Calculated properties

1. monoclinic hafnium oxide (P21/c), H interstitial neighboring the N interstitial, charge +2, C1 symmetry, local vibrational mode: the 3rd highest of 4, a bend or wag of H across its bond to N: PBEsol at r2SCAN's lattice (remark: the structure may be metastable in r2SCAN) harmonic wavenumber 1261 cm-1